| formula | symmetry | method | pressure derivative of the band gap [meV/GPa] | calculated volume deformation potential of the band gap aV [eV] | calculated logarithmic volume derivative of the minimum direct bandgap [eV] | incompressibility K [GPa] |
|---|---|---|---|---|---|---|
| SiS2 | P21/c | r²SCAN+rVV10 | -67.0 | 1.04 | 1.14 | 15.5 |
| C12H12N10O10S2Zn | P-1, triclinic | r²SCAN+rVV10 | 23.3 | -0.38 | -0.47 | 16.2 |